At the ωB97M-V//ωB97X-D3(BJ) level, the electron-attachment-induced cleavage of vapor-phase FeCl(CO)3 into neutral Fe(CO)3 and the atomic chlorine anion (remark: not checked against measurements; a ground state's spin is unsure) shows a thermodynamic threshold (T = 0 K) of 0.07 eV. At the B2GP-PLYP-D3(BJ)//ωB97X-D3(BJ) level, the reaction SiOBr(g) + e⁻ → SiO⁻(g) + Br(g) (remark: not checked against measurements) shows a thermodynamic threshold (T = 0 K) of 1.16 eV. At the ωB97M-V//ωB97X-D3(BJ) level, the gas-phase dissociative electron attachment e⁻ + styrene → C8H7⁻ (SMILES [CH]=Cc1ccccc1) + H (remark: not checked against measurements) shows a thermodynamic threshold (T = 0 K) of 3.46 eV. At the r2SCAN-D4//ωB97X-D3(BJ) level, the gas-phase dissociative ionization e⁻ + Si(NMe2)3(OMe) → Si(NMe2)3⁺ + OCH3 + 2 e⁻ (remark: not checked against measurements) shows a thermodynamic threshold (T = 0 K) of 9.81 eV. According to r2SCAN-D4//ωB97X-D3(BJ), the reaction FeOBr2(g) + e⁻ → FeOBr⁻(g) + Br(g) (remark: not checked against measurements) has a thermodynamic threshold (T = 0 K) of -0.12 eV. At the r2SCAN-D4//ωB97X-D3(BJ) level, the gas-phase dissociative electron attachment e⁻ + c-C3F6O → C3F5O (SMILES FC(F)(F)[C]1OC1(F)F) + F⁻ (parent molecule: hexafluoropropylene oxide) (remark: not checked against measurements) shows a thermodynamic threshold (T = 0 K) of 1.64 eV. At the CCSD(T)//ωB97X-D3(BJ) level, the gas-phase dissociative ionization e⁻ + Hf(O)H2 → Hf(O)H + H⁺ + 2 e⁻ (remark: not checked against measurements) shows a thermodynamic threshold (T = 0 K) of 16.62 eV. At the r2SCAN-D4//ωB97X-D3(BJ) level, the gas-phase electron-impact dissociative ionization e + BFBr2 → BBr2⁺ + F + 2e (remark: not checked against measurements) shows a thermodynamic threshold (T = 0 K) of 14.09 eV.